First-principles data

- hydroxylated bixbyite Y2O3(111), with 3.1 bridging OH per nm², surface Y atom (bonded to 6 O, and to Cl of the adsorbate; 1.4 Å below the adsorbate-free surface's top heavy atom) beside the adsorbed product of the step O-H* + TiCl4 → O-TiCl3* + HCl, coverage 0.52 per nm²: PBEsol ΔSCF on r2SCAN+rVV10 geometries (remark: its lab check passed, but had no case like this; its calibration, in a metal, may not carry over; the product may have lower forms; less sure for a transition metal in a compound) Y 3d5/2 core ionization energy (relative to the vacuum level of the surface with no adsorbate, calibrated using one experimental peak) 160.44 eV